{"compound": "half-Heusler ScRhTe", "method": "optB88-vdW", "formation energy [eV per atom]": -1.0}
{"compound": "LaRu2Zn3", "space_group": "P6/mmm", "method": "PBEsol", "formation energy [eV per atom]": -0.1}